elementary step Ni(cyclo-CCHCHCHCH)(NO)* → Ni(NO)* + cyclo-CCHCHCHCH* on NiAl(110) (Al/Ni-terminated)
functional: harmonic transition-state theory on optB88-vdW//rev-vdW-DF2
remark: the same calculation in rev-vdW-DF2 missed its lab check on barriers; the barrier may be too low, as DFT didn't follow the whole path; DFT didn't follow the whole path
log₁₀ of the forward rate constant k_f (s⁻¹) at 200 °C: -2.8
log₁₀ of the forward rate constant k_f (s⁻¹) at 300 °C: 0.0
log₁₀ of the forward rate constant k_f (s⁻¹) at 400 °C: 2.0
log10 of the reverse reaction rate per site in s⁻¹ at unit coverages and 300 °C: 5.8

aminated monoclinic HfO2(001), with 3.8 bridging NH2 and 3.8 bridging OH per nm², surface O atom (bonded to H and 2 Hf; donating an H bond to O; 0.9 Å below the surface's top heavy atom; one of 4 alike)
functional: PBEsol ΔSCF on r2SCAN+rVV10 geometries
remark: its lab check passed, but had no case like this; the surface is metastable, as it has a lower form
O 1s core ionization energy (vacuum-level reference, calibrated using one measured peak): 535.74 eV
oxygen 1s core-electron binding energy shift (ΔCEBE) from the same level in the substrate: 0.93 eV

Si0.5Ge0.5(100)-(2×1), with one Cl on each dimer atom, one impact of a neutral 25 eV Ar atom, incident along the normal, aimed at a point 0.1 Å from the middle of the widest gap between the top atoms, on a line that passes 1.85 Å from Ge 1.2 Å below the top and 0.23 Å from Ge 2.5 Å below the top, slab at 0 K, depths below the host's highest atom, negative above it
functional: r2SCAN molecular dynamics
remark: one trajectory, not a mean
projectile depth in the 37.1 fs snapshot: -0.66 Å
projectile depth in the 43.3 fs snapshot: -0.01 Å
projectile depth in the 57.2 fs snapshot: 1.09 Å
projectile depth in the 70.1 fs snapshot: 1.06 Å
projectile depth in the 129.8 fs snapshot: -0.88 Å
projectile depth in the 183.8 fs snapshot: -2.68 Å

amorphous indium gallium zinc oxide with an atomic ratio of In:Ga:Zn = 10:1:1, O atom (bonded to 4 In; 3.29 Å from the defect) at an O vacancy holding two H (charge +2; as one H on metal and a hydroxyl; the missing O was bonded to 3 In; nearest metals In at 1.8 Å, In at 2.3 Å, In at 2.3 Å, In at 3.2 Å and In at 3.6 Å)
functional: r2SCAN
remark: not checked against measurements; a learned potential made the glass; without the cell's charged background, about 0.2 eV higher per unit of positive charge; with the core hole its sign may differ
ΔE_B(O 1s, initial state) with respect to the pristine-film O average: 0.22 eV
initial-state ΔBE(O 1s) vs. the same atom without the defect: 0.19 eV

amorphous SiO2 with 4.1 OH per 100 Å² of surface, reaction Mo(cht)(CO)3 → Mo(cht)(CO)2* + CO (Mo(cht)(CO)3 = tricarbonyl(cycloheptatriene)molybdenum), 1.45 nm² supercell
functional: ωB97M-V//r2SCAN+rVV10
remark: not checked against measurements; one patch of a glass that a learned potential made; the slab has a lower form
reaction energy with the products still adsorbed, referenced to the separated reactants: 0.17 eV
reaction energy between isolated reactants and isolated products: 0.31 eV
energy cost of desorbing the volatile by-product: 0.14 eV

amorphous hydrogenated carbon (a-C:H) containing 36 at.% hydrogen (C96H54 model), one Xe atom, at the bottleneck of a single glass model, 21-ring of C atoms, centered 1.62 Å from the nearest atom of the undeformed glass, closest gas–glass pair Xe–H at 2.14 Å
functional: rev-vdW-DF2 on r2SCAN+rVV10 geometries
remark: not checked against measurements; the glass is a bond-switching model
activation energy for permeation, from the gas phase to the top of the easiest path through the glass: 4.16 eV
diffusion barrier (highest point on the lowest-barrier path through the glass, relative to the lowest-energy site): 2.91 eV

melt-quenched amorphous InGaZnO4 (quench rate 270 K/ps), O atom (bonded to 1 Ga and 3 Zn; 3.13 Å from the defect) at an O vacancy (charge +2; the missing O was bonded to 2 In and 2 Zn; nearest metals In at 2.2 Å, In at 2.4 Å, Zn at 2.7 Å, Zn at 2.9 Å and Zn at 3.1 Å)
functional: r2SCAN
remark: such values missed their lab check; a learned potential made the glass
¹⁷O quadrupole coupling constant (C_Q): 1.75 MHz
quadrupolar asymmetry: 0.41

the reaction BF2* → BF* + F* on Mo(110)
functional: harmonic transition-state theory on rev-vdW-DF2
remark: this method missed its lab check on barriers
log₁₀ of the forward rate constant k_f (s⁻¹) at 200 °C: 9.7
log₁₀ of the forward rate constant k_f (s⁻¹) at 300 °C: 10.2
log₁₀ of the forward rate constant k_f (s⁻¹) at 400 °C: 10.5
log10 of the reverse reaction rate per site in s⁻¹ at unit coverages and 300 °C: 5.8

gas-phase reaction Rh(allyl)(cod) + NH3 → Rh(NH2)(cod) + propene, cod: 1,5-cyclooctadiene
functional: r2SCAN-D4//PBE0-D3(BJ)
remark: not checked against measurements
enthalpy of reaction at 298 K: 108.6 kJ mol⁻¹

SiGe (F-43m) with In on 3.12% of the Ge sites (7.3×10²⁰ cm⁻³), ordered alloy, periodic array of neutral dopants, at the undoped r2SCAN lattice, no spin-orbit coupling
functional: TASK on r2SCAN geometries
remark: not checked against measurements
E_V(doped) − E_V(undoped) with the host cores aligned: 0.175 eV
valence-band-edge spectral weight after doping: 91 %
In share of the VB edge: 5.7 %
change in CBM energy due to doping, with the host atom cores as reference: 0.057 eV
spectral weight retained by the conduction band edge: 98 %
In contribution to the conduction band minimum: 1.0 %

reaction AlH(acac)* → Al(acac)* + H* on Ir(111), acac: acetylacetonate
functional: harmonic transition-state theory on rev-vdW-DF2
remark: this method missed its lab check on barriers; a stray imaginary mode, so a lower structure may lie near; no saddle was found on the path
log₁₀ of the forward rate constant k_f (s⁻¹) at 200 °C: 12.5
log₁₀ of the forward rate constant k_f (s⁻¹) at 300 °C: 12.7
log₁₀ of the forward rate constant k_f (s⁻¹) at 400 °C: 12.9
log10 of the reverse reaction rate per site in s⁻¹ at unit coverages and 300 °C: 13.1

WSi2 [I4/mmm], C11b structure, in biaxial tension in (110), equal strains in the plane, free along its normal
functional: PBEsol
remark: past the first instability in r2SCAN
mean in-plane Cauchy stress at a biaxial strain of 18%: 34.6 GPa

bare W(110) slab, reaction Zr(NMe2)4 → C8H23N4Zr* + H* (by C-H scission; Zr(NMe2)4 = tetrakis(dimethylamido)zirconium) at a full inhibitor layer of acetylacetone (enol) (bound by Hacac → C5H7O2* + ½ H2; 2.7 per nm²), supercell area 1.48 nm², p_gas = 10 Pa
functional: transition-state theory on r2SCAN+rVV10
remark: not checked against measurements; an unconfirmed saddle; with estimated vibrations
activation energy for reaction out of the adsorbed state from the Arrhenius equation at 250 °C: 1.83 eV
log10 of the prefactor of the reaction from the adsorbed state in s⁻¹ at 250 °C: 8.0
log10(k/s⁻¹) from the adsorbed state at 250 °C: -9.7
base-10 logarithm of the reactive sticking coefficient, 250 °C: -22.2

scandium-doped wurtzite GaN (50% of cation sites), (0001) film, +2% biaxial strain, one Ga24Sc24N48 SQS
functional: LDA
remark: the same calculation in r2SCAN+rVV10 missed its lab check
electronic dielectric constant in the basal plane: 6.54
ε_∞ parallel to c: 6.91

Ru(EtCp)(dmpd) adsorbed on Ru(0001) precovered with 1.3 (EtCp) per nm², 1.59 nm² cell, dmpd: 2,4-dimethylpentadienyl
functional: rev-vdW-DF2
total net Bader charge summed over the adsorbate atoms: -0.09 e
work-function difference between the surface with and without the adsorbate: -0.59 eV
highest adsorbate normal-mode frequency (harmonic approximation): 3123 cm⁻¹

Si(100)-(2×1), with one H on each dimer atom, reaction Si-H* + HfI4 → Si-HfI3* + HI (ligand exchange on a hydrogen-ended surface), 1.18 nm² cell
functional: RPBE//r2SCAN+rVV10
remark: not checked against measurements
ΔE_ads before reaction (negative if bound): 0.37 eV
energy of the separated products relative to the separated reactants: 1.84 eV
energy of reaction from isolated reactants to adsorbed products, before any product desorbs: 2.28 eV
energy needed to release the adsorbed product into the gas phase: -0.44 eV

H⁺ dissociation from NH3OH⁺ (the conjugate acid of NH2OH) in aqueous medium, ligand, in any protonation state: hydroxylamine
functional: ωB97M-V/SMD//B3LYP-D4 with no outer waters and a literature proton hydration energy
remark: this method missed its lab check; the method's mean absolute error on like measurements is 3.0 log units
pKa (25 °C): -0.2
standard Gibbs energy of reaction (Δ_rG°) at 25 °C: -1.4 kJ mol⁻¹

an interstitial O2 molecule in amorphous In-Ga-Zn oxide (In:Ga:Zn = 3:1:1), at a site beside a void where it rests at charge 0 as a triplet O2 molecule, with O bonded to In at 2.59 Å, and O bonded to no metal, Fermi level at the conduction band minimum, against O2 gas
functional: DD-PBE0
remark: a learned potential made the glass; not checked against measurements, and a related check on crystals missed; without dispersion; one site in one model; includes a lasting rearrangement of the glass
energy of formation for charge state -1: 0.34 eV
energy of formation for charge state -2: -0.16 eV

gaseous Zr(NMe2)(OH), name: (dimethylamido)(hydroxo)zirconium
functional: B2GP-PLYP-D3(BJ)//ωB97X-D3(BJ)
remark: not checked against measurements; a ground state's spin is unsure; spin-contaminated
electron affinity at the fixed neutral geometry: 0.27 eV
EA_adiab: 0.48 eV

the aqueous half-reaction [RuO2F3(H2O)]⁻ + 2 H⁺ + 2 e⁻ ⇌ [RuF3(OH)2(H2O)]⁻
functional: ωB97M-V/SMD//B3LYP-D4 with 12 explicit outer waters
remark: the method's mean absolute error on like measurements is 0.19 V
standard electrode potential vs SHE: 1.61 V

freestanding (010)-oriented monoclinic Hf0.5Zr0.5O2 (P21/c) thin film with a thickness of 6 cation layers, clean slab, Hf planes alternating with Zr planes, in-plane lattice optimized, areas referred to the as-cut slab
functional: one-shot HSE06 on r2SCAN+rVV10 orbitals and geometries
remark: not checked against measurements; the k-mesh can miss a band edge
IE (higher-E_vac face): 9.06 eV
ionization energy (IE) on the side with the lower vacuum energy: 9.03 eV
electron affinity referenced to the higher of the slab's two vacuum levels: 3.70 eV
EA (lower-vacuum-level face): 3.67 eV
calculated energy gap (counting any surface states): 5.36 eV

isolated system of one neutral helium atom and one neutral boron atom, lowest-energy spin-unrestricted solution found
functional: scalar-relativistic MP2
remark: unlike r2SCAN's
N_α − N_β at R = 0.3 Å: 1

SiH3OC(CH3)(CHC(CH3)(O))* → SiH2OC(CH3)(CHC(CH3)(O))* + H* on the Si-terminated IrSi(011) surface (b < a < c)
functional: r2SCAN+rVV10//rev-vdW-DF2
remark: the same calculation in rev-vdW-DF2 missed its lab check; the saddle has no imaginary mode on a rigid slab; it probably has a faster way to split; the saddle is mainly another motion than the bond's breaking; the top lies below the separated reactants or products
transition-state energy referenced to the vapour-phase reactant: -2.22 eV

amorphous indium-gallium oxide (1:5 In:Ga), O atom (bonded to 2 In and 1 Ga; 2.73 Å from the defect) at an O vacancy holding one H (charge -1; as H on metal; the missing O was bonded to 3 Ga; nearest metals Ga at 1.8 Å, Ga at 1.9 Å, Ga at 2.2 Å, Ga at 3.3 Å and Ga at 3.9 Å)
functional: r2SCAN
remark: not checked against measurements; a learned potential made the glass; metals trap two of the electrons, and in HSE06 such forms are almost never as stable as charge +1; without the cell's charged background, about 0.2 eV higher per unit of positive charge; with the core hole its sign may differ
ΔE_B(O 1s, initial state) with respect to the pristine-film O average: 0.14 eV
initial-state ΔBE(O 1s) vs. the same atom without the defect: 0.27 eV

the gas-phase reaction Al(CH2CHCH2)Cl2 → Al(CH2CHCH)Cl + HCl
functional: r2SCAN+rVV10//PBE0-D3(BJ)
remark: not checked against measurements
enthalpy of reaction at 298 K: 252.1 kJ mol⁻¹

a-Ga2O3, Ga atom (bonded to 5 O; 2.54 Å from the defect) at interstitial H (charge -1; as a hydroxyl; nearest metals Ga at 2.0 Å, Ga at 2.5 Å, Ga at 2.5 Å, Ga at 3.1 Å and Ga at 3.7 Å)
functional: r2SCAN
remark: such values missed their lab check; a learned potential made the glass; metals trap two of the electrons, and in HSE06 such forms are almost never as stable as charge +1
NQCC C_Q for Ga-71: 19.6 MHz
quadrupolar asymmetry: 0.37

3C-gallium phosphide, Ni on the Ga site (Ni_Ga), each chemical potential set to the energy per atom of the pure element
functional: r2SCAN with HSE06 band edges
remark: not checked against measurements
formation energy ΔE_f with the Fermi level at the center of the bandgap: 1.25 eV
most stable charge state with the Fermi level at midgap: -1 e

tantalum trialuminide [I4/mmm, #139], (211) face, outer planes as cut: Al/Al/Ta/Al at depths of 0.0/0.4/0.8/1.3 Å, axes: 3.8 × 3.8 × 8.6 Å
functional: optB88-vdW//rev-vdW-DF2
remark: not checked against measurements
surface energy σ (at mid-range chemical potentials): 2.07 J/m^2

N on O's site in a stack of amorphous Al2O3 between Mo(110) electrodes, mixed Al/Mo site (1 Al, 3 Mo), 1.1 Å from the electrode's outermost plane at interface 1, 8.9×10¹³ cm⁻²
functional: LAK
remark: one site in one model; only its sign was checked against measurements
ΔΦ_e, positive for increasing effective work function: -0.01 eV

amorphous Al2O3 with 7.2 OH per 100 Å² of surface, reaction O-H* + MoF6 → O-MoF5* + HF at a full inhibitor layer of ethanol (bound by EtOH + OH* → C2H5O* + H2O; 5.4 per nm²), supercell area 1.11 nm², p_gas = 10 Pa
functional: transition-state theory on HSE06-D3(BJ)//r2SCAN+rVV10
remark: not checked against measurements; from a constrained structure, not a true saddle; one patch of a glass that a learned potential made; the slab has a lower form; with estimated vibrations
log10(k/s⁻¹) from the adsorbed state at 400 °C: 8.8

MoF3 adsorbed on Si-terminated hexagonal MoSi2(10-11)
functional: RPBE//rev-vdW-DF2
remark: the same calculation in rev-vdW-DF2 missed its lab check on binding energies; the surface itself rearranges; a bond is so stretched that an adsorbate may be little more than its pieces; some starts fell apart, so it may be short-lived
harmonic Gibbs free energy of adsorption at 10 Pa and 200 °C: -1.20 eV
harmonic Gibbs free energy of adsorption at 10 Pa and 300 °C: -0.93 eV
harmonic Gibbs free energy of adsorption at 10 Pa and 400 °C: -0.65 eV

the gas-phase ion-pair formation e⁻ + TiCl4(OH2) → TiCl4⁻ + H2O⁺ + e⁻
functional: B2GP-PLYP-D3(BJ)//ωB97X-D3(BJ)
remark: not checked against measurements
thermochemical threshold E_th(0 K): 10.12 eV